We ran r²SCAN on the 193Ir nuclear gamma resonance (NGR) spectrum of cubic Sc2NiIr (space group No. 225) and found that its Ir isomer shift relative to Ir metal is 2.27 mm/s and its Ir quadrupole splitting is 0.00 mm/s.
When the 193Ir nuclear gamma resonance (NGR) spectrum of cubic ScFeRhIr (space group No. 216) is calculated with r²SCAN, the Ir isomer shift relative to Ir metal is 0.77 mm/s and the Ir quadrupole splitting is 0.00 mm/s.
We ran r²SCAN on the 193Ir Mössbauer spectrum of CaMgIr4 (space group F-43m) and found that its Ir isomer shift relative to Ir metal is 1.17 mm/s.
We ran r²SCAN on the 193Ir nuclear gamma resonance (NGR) spectrum of cubic Ta2NbIr (space group No. 225) and found that its Ir isomer shift relative to Ir metal is 1.20 mm/s and its Ir quadrupole splitting is 0.00 mm/s.
When the 193Ir nuclear gamma resonance (NGR) spectrum of cubic CrMnIrAl (space group No. 216) is calculated with r²SCAN, the Ir isomer shift relative to Ir metal is 0.39 mm/s and the Ir quadrupole splitting is 0.00 mm/s.
We ran r²SCAN on the 193Ir nuclear gamma resonance (NGR) spectrum of hexagonal Th7Ir3 (space group No. 186) and found that its Ir isomer shift relative to Ir metal is 2.77 mm/s.
When the 193Ir nuclear gamma resonance (NGR) spectrum of rhombohedral Y7IrBr12 (space group No. 148) is calculated with r2SCAN+rVV10, the Ir isomer shift relative to Ir metal is 3.53 mm/s.
When the 193Ir Mössbauer spectrum of Lu5Ir4Ge10 (space group P4/mbm) is calculated with r²SCAN, the Ir isomer shift relative to Ir metal is -0.03 mm/s.